6-cation-layer unsupported (112) slab of anatase TiO2 (space group I41/amd), 1 substitutional (NH)_O per 29 Å² of each surface | LDA on r2SCAN+rVV10 geometries (remark: not checked against measurements; these methods wrongly put other TiO2 phases below rutile) | energy relative to the bulk rutile (P42/mnm) phase and free NH3 and H2O at 0 K: 462.1 meV per cation | energy of the bulk counterpart above bulk rutile (P42/mnm): -35.8 meV per cation